First-principles data

Calculations on MoF6 on the chlorinated (-111) surface of monoclinic HfO2, carrying 2.3 terminal and 6.9 bridging Cl per nm² (0.76 intact molecules per nm²) with r2SCAN+rVV10 yield a d_min(Mo_ads···Cl_surf), nonbonded of 4.00 Å and a largest-magnitude change in Mo-F bond length on adsorption (signed) of 0.009 Å.